Calculated properties

PtNiGe2 (space group Pmc21, orthorhombic), -0.5% uniaxial strain along [100] by PBE → largest Pt–ligand distance in the first coordination shell 2.927 Å, avg. transverse strain ε_T 0.163 %
Mo2Pt3Pd (space group Pmm2), +1% biaxial strain in the (001) plane by PBEsol → largest Pt–ligand distance in the first coordination shell 2.811 Å, lattice strain perpendicular to the (001) planes -0.633 %
CaPtGa (space group Pnma, orthorhombic), -1% uniaxial strain along [100] by r2SCAN → largest Pt–ligand distance in the first coordination shell 2.628 Å, avg. transverse strain ε_T 0.316 %
Fe2PtNi (space group Pmmm, orthorhombic), +1.2% uniaxial strain along [010] by PBEsol → largest Pt–ligand distance in the first coordination shell 2.625 Å, avg. transverse strain ε_T -0.385 %
PtNiSi2 (space group Pmn21, orthorhombic) by PBEsol → largest Pt–ligand distance in the first coordination shell 2.795 Å
Ti3Pt2CuAl6 (space group Imm2, orthorhombic) by LDA → largest Pt–ligand distance in the first coordination shell 2.880 Å
Ru7Pt3 (space group Amm2, orthorhombic), +2.4% uniaxial strain along [001] by PBEsol → largest Pt–ligand distance in the first coordination shell 2.857 Å, avg. transverse strain ε_T -0.608 %
β-PtO2 (space group Pnnm), +2.4% biaxial strain in the (001) plane by PBE → largest Pt–ligand distance in the first coordination shell 2.063 Å, lattice strain perpendicular to the (001) planes -1.555 %
Fe4PtNi3 (space group C2/m, monoclinic), +2% biaxial strain in the (001) plane by PBEsol → largest Pt–ligand distance in the first coordination shell 2.591 Å, lattice strain perpendicular to the (001) planes -1.181 %
PtNiGeSi (space group Pm, monoclinic), -0.75% uniaxial strain along [010] by PBE → largest Pt–ligand distance in the first coordination shell 3.110 Å, avg. transverse strain ε_T 0.324 %
IrPt (space group C2/m), at 6 GPa by PBE → largest Pt–ligand distance in the first coordination shell 2.790 Å, volume change -1.923 %
ordered PtGe0.5Si0.5 (space group Pmn21, orthorhombic), -0.5% biaxial strain in the (010) plane by PBEsol → largest Pt–ligand distance in the first coordination shell 3.083 Å, lattice strain perpendicular to the (010) planes 0.600 %